First-principles data

## tetragonal MgIn2Te4 in I-42m
rev-vdW-DF2 results
volume: 35 Å³ per atom

## triclinic Y4CuFe2O12 in P-1
r2SCAN+U results
volume: 12 Å³ per atom

## triclinic Li3VO4·8H2O in P1
r2SCAN+rVV10 results
volume: 9 Å³ per atom

## tetragonal NaBa2VO5 in I4cm
r2SCAN results
volume: 17 Å³ per atom

## rhombohedral La9Cu2S8 in R-3m
r2SCAN results
volume: 25 Å³ per atom

## rhombohedral YBr in R-3m
r2SCAN+rVV10 results
volume: 30 Å³ per atom

## cubic Pb2CoTaO6 in Fm-3m
r2SCAN results
volume: 12 Å³ per atom

## PO2 in Cmc21
r2SCAN+rVV10 results
volume: 13 Å³ per atom

## tetragonal MgZrN2 in I41/amd
r2SCAN results
volume: 11 Å³ per atom

## tetragonal Sr2MnTcO6 in I4/mmm
r2SCAN+U results
volume: 12 Å³ per atom

## rhombohedral NaAlS2 in R-3m
HSEsol results
volume: 18 Å³ per atom

## La2Au2ZnAl in Pmc21, no spin
r2SCAN results
volume: 23 Å³ per atom